Calculated properties

- amorphous InGaZnO₄ quenched at 270 K/ps, O atom (bonded to 2 In and 1 Ga; 3.30 Å from the defect) at interstitial H (charge +1; as a hydroxyl; nearest metals Zn at 2.4 Å, Zn at 2.5 Å, Ga at 2.6 Å, In at 2.8 Å and Zn at 2.8 Å): HSE06 on r²SCAN geometries (remark: such values missed their lab check; a learned potential made the glass; includes a lasting rearrangement of the glass) ¹⁷O QCC (C_Q) 5.18 MHz